{"formula": "body-centered cubic sodium", "xc": "DFT-r2SCAN", "vibrational free energy F_vib at T = 50 K [meV atom⁻¹]": 15, "vibrational free energy F_vib at T = 100 K [meV atom⁻¹]": 7, "vibrational free energy F_vib at T = 200 K [meV atom⁻¹]": -26, "vibrational free energy F_vib at T = 298 K [meV atom⁻¹]": -70, "vibrational free energy F_vib at T = 600 K [meV atom⁻¹]": -250, "vibrational free energy F_vib at T = 1000 K [meV atom⁻¹]": -550}